Simulation summary

Within DFT-HSE06, the F$_{O}$–In$_{Hf}$ complex in monoclinic hafnium dioxide (charge -1, spin 1/2, on the O site with 3 Hf at a mean 2.08 Å, about C1 symmetry, nucleus: Hf with 7 O at 2.06 to 2.24 Å, 4.01 Å from the atom with the most spin) (remark: this charge is never the stable one; the isotropic part lacks core polarization) is found to have a ¹⁷⁷Hf Fermi contact hyperfine interaction of 8.10 MHz and a ¹⁷⁷Hf dipolar HFC A$_{dip}$ (A∥ = A$_{iso}$ + 2A_dip) of 0.72 MHz.